First-principles data

With HSE06, we obtain for N_i in wurtzite AlN (charge +1, spin 1, about Cs symmetry, nucleus: Al with 4 N at 1.84 to 1.90 Å, 1.9 Å from the atom with the most spin) (remark: the isotropic part lacks core polarization) a smallest-magnitude principal value of the ²⁷Al hyperfine tensor of 18.6 MHz, a principal ²⁷Al hyperfine coupling of second-largest magnitude of 19.0 MHz and a largest-magnitude principal component of A(²⁷Al) of 32.5 MHz.
With HSE06, we obtain for N_i in α-Al2O3 (No. 167) (charge 0, spin 1/2, about C1 symmetry, nucleus: Al with 5 O at 1.80 to 2.00 Å and 1 N at 2.04 Å, 2.04 Å from the atom with the most spin) (remark: the isotropic part lacks core polarization) a smallest-magnitude principal value of the ²⁷Al hyperfine tensor of 39.7 MHz, a principal ²⁷Al hyperfine coupling of second-largest magnitude of 39.8 MHz and a largest-magnitude principal component of A(²⁷Al) of 61.1 MHz.